{"compound": "GeBiSbTe4", "system": "sheet, +3% uniaxial strain along a shortest lattice vector, other dimensions held", "method": "PBE", "energy relative to the unstrained cell [meV/atom]": 4.986, "uniaxial stress, positive in tension [N/m]": 2.361}
{"compound": "ordered Ba0.5Sr0.5TiO3", "space_group": "Fm-3m, no. 225", "system": "+1% biaxial strain in the (110) plane", "method": "rigid-ion Morse (force field)", "energy relative to the unstrained cell [meV/atom]": 2.655, "mean in-plane stress, positive in tension [GPa]": 3.364}
{"compound": "ordered Ge0.25Si0.75O2", "space_group": "C2/m, no. 12", "system": "+2% biaxial strain in the (100) plane", "method": "rigid-ion Morse (force field)", "energy relative to the unstrained cell [meV/atom]": 12.35, "mean in-plane stress, positive in tension [GPa]": 11.22}
{"compound": "polar orthorhombic hafnium oxide", "space_group": "Pca2_1, no. 29", "system": "-1.2% biaxial strain in the (001) plane", "method": "PBE", "energy relative to the unstrained cell [meV/atom]": 4.868, "mean in-plane stress, positive in tension [GPa]": -5.533}